Computed values

| Compound | Space group | Case | Theory | Result |
|---|---|---|---|---|
| ZnRhTe | F-43m, cubic | -1.2% biaxial strain parallel to (110) | vdW-DF2 | D(E) averaged from about 0.2 eV below to about 0.2 eV above EF 0.610 states/eV per atom; Fermi velocity averaged over the Fermi surface 5.077 10⁵ m/s; energy relative to the unstrained structure 1.232 meV/atom; mean biaxial stress (tension positive) -0.699 GPa |
| Mn3Pt7 | C2/m | - | N12 | D(E) averaged from about 0.2 eV below to about 0.2 eV above EF 0.877 states/eV per atom; spin polarisation of the electronic states near the Fermi level 25.24 %; max. atomic spin moment ms 3.693 μ_B |
| IrPtNi3Al5 | P4mm | +2.4% biaxial strain in the (001) plane, other dimensions held | GGA-PBEsol | D(E) averaged from about 0.2 eV below to about 0.2 eV above EF 0.363 states/eV per atom; energy relative to the unstrained structure 16.97 meV/atom; mean biaxial stress (tension positive) 8.699 GPa |
| HfSe | P63/mmc, hexagonal | - | DFT-LDA | D(E) averaged from about 0.2 eV below to about 0.2 eV above EF 0.305 states/eV per atom |